First-principles data

At the transition-state theory on r2SCAN+rVV10 level, the reaction C3H9Si* + H2 → C3H10Si + H* at a full inhibitor layer of (dimethylamino)trimethylsilane (bound by SiMe3(NMe2) + H* → SiC3H9* + C2H7N; 2.0 per nm²) on β-Si3N4(0001) with 6.0 OH and 6.0 NH per nm² (1.50 nm² cell, gas at 10 Pa) (remark: this method missed its lab check on layers' densities and losses; the slab has a lower form) shows a log10 of the net rate per site in s⁻¹, ignoring competing reactions (150 °C) of -28.7, a log10 of the net rate per site in s⁻¹, ignoring competing reactions (250 °C) of -22.7, a log10 of the net rate per site in s⁻¹, ignoring competing reactions (350 °C) of -18.6 and a log10 of the net rate per site in s⁻¹, ignoring competing reactions (450 °C) of -15.6.
According to transition-state theory on rev-vdW-DF2//r2SCAN+rVV10, the reaction O-H* + Hf(NMe2)4 → O-Hf(NMe2)3* + HNMe2 (Hf(NMe2)4 = tetrakis(dimethylamido)hafnium) at a full inhibitor layer of aniline (bound by aniline + OH* → C6H6N* + H2O; 3.6 per nm²) on w-CoO(0001) with a bridging OH density of 5.7 × 10¹⁴ cm⁻² (Co native oxide model) (lateral cell area 1.40 nm², under 10 Pa of gas) (remark: not checked against measurements; a product has no bond to the surface, and might desorb; a surface atom is drawn up, over an unknown barrier; this method nearly closes the oxide's gap; with estimated vibrations) has a log10 of the net rate per site in s⁻¹, ignoring competing reactions (150 °C) of -13.9, a log10 of the net rate per site in s⁻¹, ignoring competing reactions (250 °C) of -12.7 and a log10 of the net rate per site in s⁻¹, ignoring competing reactions (350 °C) of -11.8.
At the transition-state theory on ωB97M-V//r2SCAN+rVV10 level, the reaction Ru(acac)2(CO)2 → Ru(acac)2(CO)* + CO (Ru(acac)2(CO)2 = bis(acetylacetonato)dicarbonylruthenium) on methylated a-SiO2 (SiOCH model) with 2.8 Si-CH3 and 1.4 OH per nm² (lateral cell area 1.45 nm², under 10 Pa of gas) (remark: r2SCAN+rVV10 missed its lab check on sticking probabilities; one patch of a glass that a learned potential made; the slab may have a lower form; with estimated vibrations) shows a log10 of the net rate per site in s⁻¹, ignoring competing reactions (150 °C) of -6.9, a log10 of the net rate per site in s⁻¹, ignoring competing reactions (250 °C) of -6.2, a log10 of the net rate per site in s⁻¹, ignoring competing reactions (350 °C) of -5.7 and a log10 of the net rate per site in s⁻¹, ignoring competing reactions (450 °C) of -5.3.
According to transition-state theory on HSE06-D3(BJ)//r2SCAN+rVV10, the reaction HfCl4 → HfCl3* + Cl* at a full inhibitor layer of butanethiol (bound by BuSH + OH* → C4H9S* + H2O; 3.3 per nm²), less one molecule per cell, on amorphous HfO2 film surface with an areal OH density of 6.7/nm² (lateral cell area 1.19 nm², under 10 Pa of gas) (remark: not checked against measurements; one patch of a glass that a learned potential made; the product can fall back, so it assumes a further step that takes 1 s; with estimated vibrations) has a log10 of the net rate per site in s⁻¹, ignoring competing reactions (150 °C) of -7.1, a log10 of the net rate per site in s⁻¹, ignoring competing reactions (250 °C) of -5.8 and a log10 of the net rate per site in s⁻¹, ignoring competing reactions (350 °C) of -4.9.
At the transition-state theory on ωB97M-V//r2SCAN+rVV10 level, the reaction O-H* + MoO2Cl2 → O-MoO2Cl* + HCl at a full inhibitor layer of (diethylamino)trimethylsilane (bound by SiMe3(NEt2) + H* → SiC3H9* + C4H11N; 2.7 per nm²), less one molecule per cell, on amorphous Al2O3 with 7.2 OH per nm² (1.11 nm² cell, gas at 10 Pa) (remark: not checked against measurements; one patch of a glass that a learned potential made; the slab has a lower form; with estimated vibrations) shows a log10 of the net rate per site in s⁻¹, ignoring competing reactions (250 °C) of -0.9, a log10 of the net rate per site in s⁻¹, ignoring competing reactions (400 °C) of -0.8 and a log10 of the net rate per site in s⁻¹, ignoring competing reactions (550 °C) of -0.8.
According to transition-state theory on r2SCAN+rVV10, the reaction Si(nBu)(OH)3 → Si(nBu)(OH)2* + OH* (Si(nBu)(OH)3 = butyltrihydroxysilane) on W (110), bare (lateral cell area 1.13 nm², under 10 Pa of gas) (remark: this method missed its lab check on sticking probabilities; the adsorbed molecule has a nearly broken bond; the product can fall back, so it assumes a further step that takes 1 s) has a log10 of the net rate per site in s⁻¹, ignoring competing reactions (150 °C) of 4.3, a log10 of the net rate per site in s⁻¹, ignoring competing reactions (250 °C) of 4.3, a log10 of the net rate per site in s⁻¹, ignoring competing reactions (350 °C) of 4.2 and a log10 of the net rate per site in s⁻¹, ignoring competing reactions (450 °C) of 3.0.
At the transition-state theory on rev-vdW-DF2//r2SCAN+rVV10 level, the reaction RuO4 → RuO3* + O* at a full inhibitor layer of hexafluoroacetylacetone (enol) (bound by Hhfac → C5HO2F6* + ½ H2; 2.7 per nm²) on Cu (111), bare (lateral cell area 1.48 nm², under 10 Pa of gas) (remark: not checked against measurements; an unconfirmed saddle; the inhibitors move aside, over an unknown barrier; the product can fall back, so it assumes a further step that takes 1 s; with estimated vibrations) shows a log10 of the net rate per site in s⁻¹, ignoring competing reactions (150 °C) of -10.3, a log10 of the net rate per site in s⁻¹, ignoring competing reactions (250 °C) of -8.2 and a log10 of the net rate per site in s⁻¹, ignoring competing reactions (350 °C) of -6.7.
At the transition-state theory on optB88-vdW//r2SCAN+rVV10 level, the reaction HfCp2Cl2 → C10H9Cl2Hf* + H* (by C-H scission; HfCp2Cl2 = dichlorobis(cyclopentadienyl)hafnium) at a full inhibitor layer of bis(dimethylamino)dimethylsilane (bound by SiMe2(NMe2)2 → SiC6H17N2* + ½ H2; 1.9 per nm²) on Ru (0001), bare (lateral cell area 1.57 nm², under 10 Pa of gas) (remark: not checked against measurements; an unconfirmed saddle; assumes that the H is carried off; the inhibitors move aside, over an unknown barrier; with estimated vibrations) shows a log10 of the net rate per site in s⁻¹, ignoring competing reactions (150 °C) of -11.4, a log10 of the net rate per site in s⁻¹, ignoring competing reactions (250 °C) of -9.5 and a log10 of the net rate per site in s⁻¹, ignoring competing reactions (350 °C) of -8.2.
According to transition-state theory on rev-vdW-DF2//r2SCAN+rVV10, the reaction O-H* + MoO2Cl2 → O-MoOCl2(OH)* on amorphous Ta2O5 with 4.7 OH per nm² (1.27 nm² cell, gas at 10 Pa) (remark: this method missed its lab check on sticking probabilities; a lower path may exist; a proton moves first, over the path's highest saddle; includes a surface proton's move; one patch of a glass that a learned potential made; other bonds change too; the product can fall back, so it assumes a further step that takes 1 s; the slab has a lower form) has a log10 of the net rate per site in s⁻¹, ignoring competing reactions (150 °C) of 1.5, a log10 of the net rate per site in s⁻¹, ignoring competing reactions (250 °C) of 0.8, a log10 of the net rate per site in s⁻¹, ignoring competing reactions (350 °C) of -1.4 and a log10 of the net rate per site in s⁻¹, ignoring competing reactions (450 °C) of -3.1.
At the transition-state theory on optB88-vdW//r2SCAN+rVV10 level, the reaction CF3C2H4SH → C3H4F3S* + H* (by C-H scission, with the H going to the surface's N) on bare TiN(100) (1.16 nm² cell, gas at 10 Pa) (remark: r2SCAN+rVV10 missed its lab check on sticking probabilities; the product can fall back, so it assumes a further step that takes 1 s; with estimated vibrations) shows a log10 of the net rate per site in s⁻¹, ignoring competing reactions (150 °C) of -11.1, a log10 of the net rate per site in s⁻¹, ignoring competing reactions (250 °C) of -11.7, a log10 of the net rate per site in s⁻¹, ignoring competing reactions (350 °C) of -12.1 and a log10 of the net rate per site in s⁻¹, ignoring competing reactions (450 °C) of -12.3.